Computed values

## ZnCN2 (zinc carbodiimide) (I-4m2, tetragonal)
PBEsol results
single-crystal elastic constant C13: 91.95 GPa
single-crystal elastic constant C33: 300.3 GPa
single-crystal elastic constant C44: 8.85 GPa
ν_H: 0.398
aggregate compressional wave velocity V_P: 5.837 km/s
isotropic aggregate V_S: 2.401 km/s

## W2SeS2Te (P1, triclinic)
rVV10 results
remark: doubtful: it relaxed to a cell whose proportions differ from the given one's by over 8%
directional harmonic mean hole mass ⟨1/m_h*⟩⁻¹: 0.928 mₑ
Hill-averaged shear modulus G_H: 31.20 GPa
Young's modulus (Voigt–Reuss–Hill average): 77.62 GPa
highest Γ-point phonon frequency of the simulation cell: 377.7 cm⁻¹
E_mix (ref. W2S3Te and W2Se3Te, both Cm): 4.597 meV atom⁻¹
ν_H: 0.244